First-principles data

According to r2SCAN, an O atom (bonded to 1 In and 3 Zn; 3.47 Å from the defect) at an O vacancy (charge +2; the missing O was bonded to 1 In and 3 Zn; nearest metals Zn at 1.8 Å, In at 2.5 Å, Zn at 2.5 Å, Zn at 2.6 Å and In at 3.3 Å) in amorphous indium zinc oxide with an atomic In:Zn ratio of 1:2 (remark: such values missed their lab check; a learned potential made the glass; includes a lasting rearrangement of the glass) has an oxygen-17 quadrupolar coupling C_Q of -0.97 MHz and an EFG asymmetry parameter η of 0.85.

At the r2SCAN level, an O atom (bonded to 3 Ga; to 1 In and 3 Ga without the defect; 2.95 Å from the defect) at an O vacancy (charge +2; the missing O was bonded to 2 Ga and 1 Zn; nearest metals Ga at 2.3 Å, Zn at 2.4 Å, Ga at 2.6 Å, Ga at 3.5 Å and Ga at 3.6 Å) in amorphous In-Ga-Zn oxide (In:Ga:Zn = 1:4:1) (remark: such values missed their lab check; a learned potential made the glass) shows an oxygen-17 quadrupolar coupling C_Q of 4.68 MHz and an EFG asymmetry parameter η of 0.61.

At the r²SCAN with semicore states level, an O atom (bonded to 2 In and 1 Ga at 1.84 to 2.13 Å) in amorphous mixed oxide of indium, gallium and zinc in the atomic proportions 1:2:1 (undefected host, quenched structure no. 6) (remark: such values missed their lab check; a learned potential made the glass) shows an oxygen-17 quadrupolar coupling C_Q of 5.89 MHz.

According to r2SCAN, an O atom (bonded to 2 Ga and 1 Zn; 3.62 Å from the defect) at an O vacancy with one H 3.5 Å away (charge -1; as H on metal; the missing O was bonded to 1 In and 3 Zn; the metals nearest to the vacant site are In at 1.6 Å, In at 1.8 Å, Zn at 2.0 Å, Zn at 3.6 Å and In at 3.9 Å) in a-InGaZnO₄ (cooling rate 270 K/ps) (remark: such values missed their lab check; a learned potential made the glass; metals trap two of the electrons, and in HSE06 such forms are almost never as stable as charge +1; includes a lasting rearrangement of the glass) has an oxygen-17 quadrupolar coupling C_Q of 3.73 MHz and an EFG asymmetry parameter η of 0.77.